a-SiO2 (4.1 OH nm⁻²) with adsorbed Mo(CO)5 formed from Mo(CO)6 by release of CO, reaction Mo(CO)5* + H2 → Mo(CO)4(H2)* + CO, A = 1.45 nm², P = 10 Pa by transition-state theory on ωB97M-V//r²SCAN+rVV10 (remark: not checked against measurements; a higher saddle may lie on the way; an unconfirmed saddle; from a constrained structure, not a true saddle; one patch of a glass that a learned potential made; the slab has a lower form) -> log10 of the rate constant of the reaction from the adsorbed state in s⁻¹ (250 °C) 0.7
Ru (0001), bare, reaction RuCpEt(CO)2 → Ru(C5H5)Et(CO)* + CO* (RuCpEt(CO)2 = dicarbonyl(cyclopentadienyl)(ethyl)ruthenium) at a full inhibitor layer of acetic acid (bound by AcOH → C2H3O2* + ½ H2; 7.6 per nm²), A = 1.57 nm², P = 10 Pa by transition-state theory on optB88-vdW//r²SCAN+rVV10 (remark: not checked against measurements; a surface atom is drawn up, over an unknown barrier; from a constrained structure, not a true saddle; the top may be a constrained point on the way into the layer; with estimated vibrations) -> log10 of the rate constant of the reaction from the adsorbed state in s⁻¹ (250 °C) -34.8
amorphous HfO2 film surface with an areal OH density of 6.7/nm², reaction ZrCp(NMe2)3 → Zr(C5H5)(NMe2)2* + NMe2* (ZrCp(NMe2)3 = (cyclopentadienyl)tris(dimethylamido)zirconium), A = 1.19 nm², P = 10 Pa by transition-state theory on HSE06-D3(BJ)//r²SCAN+rVV10 (remark: r2SCAN+rVV10 missed its lab check on sticking probabilities; a lower path may exist; includes a rearrangement of the surface; one patch of a glass that a learned potential made; the saddle may be that of another motion; with estimated vibrations) -> log10 of the rate constant of the reaction from the adsorbed state in s⁻¹ (250 °C) -0.3
W (110), bare, reaction [C5H14NSi]* + Hf(MeCp)2Me(OMe) → Me* + [C5H14NSi]Hf(MeCp)2(OMe)* (Hf(MeCp)2Me(OMe) = methoxo(methyl)bis(methylcyclopentadienyl)hafnium) at a full inhibitor layer of (dimethylamino)trimethylsilane (bound by SiMe3(NMe2) → SiC5H14N* + ½ H2; 2.0 per nm²), A = 1.48 nm², P = 10 Pa by transition-state theory on rev-vdW-DF2//r²SCAN+rVV10 (remark: not checked against measurements; from a constrained structure, not a true saddle; with estimated vibrations) -> log10 of the rate constant of the reaction from the adsorbed state in s⁻¹ (250 °C) -9.8
a-Si3N4 with 4.3 NH2/nm² and 4.3 NH/nm², reaction N-H* + HfCl4 → N-HfCl3* + HCl at a full inhibitor layer of benzotriazole (bound by benzotriazole + NH2* → C6H4N3* + NH3; 3.4 per nm²), less one molecule per cell,, A = 1.16 nm², P = 10 Pa by transition-state theory on HSE06-D3(BJ)//r²SCAN+rVV10 (remark: not checked against measurements; from a constrained structure, not a true saddle; its edge-sharing tetrahedra may be unusually reactive; one patch of a glass that a learned potential made; the slab has a lower form; with estimated vibrations) -> log10 of the rate constant of the reaction from the adsorbed state in s⁻¹ (250 °C) 1.1
amorphous Al2O3 with 7.2 OH per nm², reaction [C6H4N3]* + MoCl5 → Cl* + [C6H4N3]MoCl4 at a full inhibitor layer of benzotriazole (bound by benzotriazole + OH* → C6H4N3* + H2O; 3.6 per nm²), less one molecule per cell,, 1.11 nm² cell, gas at 10 Pa by transition-state theory on rev-vdW-DF2//r²SCAN+rVV10 (remark: not checked against measurements; from a constrained structure, not a true saddle; one patch of a glass that a learned potential made; the slab has a lower form; the true top may be higher; with estimated vibrations) -> log10 of the rate constant of the reaction from the adsorbed state in s⁻¹ (400 °C) 1.3
bare Mo(110), reaction [C5H7O2]* + MoO2Cl2 → Cl* + [C5H7O2]MoO2Cl* at a full inhibitor layer of acetylacetone (enol) (bound by Hacac → C5H7O2* + ½ H2; 3.3 per nm²), 1.54 nm² cell, gas at 10 Pa by transition-state theory on optB88-vdW//r²SCAN+rVV10 (remark: not checked against measurements; an unconfirmed saddle; the adsorbed precursor is ionized, so this holds only at about one per cell; with estimated vibrations) -> log10 of the rate constant of the reaction from the adsorbed state in s⁻¹ (400 °C) -0.1
Cu (111), bare, reaction [C6H6N]* + Hf(OiPr)4 → OiPr* + [C6H6N]Hf(OiPr)3 (Hf(OiPr)4 = tetraisopropoxohafnium) at a full inhibitor layer of aniline (bound by aniline → C6H6N* + ½ H2; 5.4 per nm²), less one molecule per cell,, A = 1.48 nm², P = 10 Pa by transition-state theory on optB88-vdW//r²SCAN+rVV10 (remark: not checked against measurements; a surface atom is drawn up, over an unknown barrier; an inhibitor lifts off the surface, over an unknown barrier; from a constrained structure, not a true saddle; with estimated vibrations) -> log10 of the rate constant of the reaction from the adsorbed state in s⁻¹ (250 °C) -13.1
bare TiN(100), reaction [C5H7O2]* + Ru(C6H6)(chd) → [C5H7O2]Ru(C6H6)* + chd (Ru(C6H6)(chd) = (benzene)(1,3-cyclohexadiene)ruthenium) at a full inhibitor layer of acetylacetone (enol) (bound by Hacac → C5H7O2* + ½ H2; 3.4 per nm²), less one molecule per cell,, 1.78 nm² cell, gas at 10 Pa by transition-state theory on optB88-vdW//r²SCAN+rVV10 (remark: not checked against measurements; a higher saddle may lie on the way; from a constrained structure, not a true saddle; its electronic state is in doubt; with estimated vibrations) -> log10 of the rate constant of the reaction from the adsorbed state in s⁻¹ (250 °C) -15.5